First-principles data

optB88-vdW run on Lu2ScF9 in #148 (remark: doubtful: it includes the strain energy of another functional's geometry) finished: energy of mixing from LuF3 and ScF3 in the P-3m1 structure = 3.979 meV/atom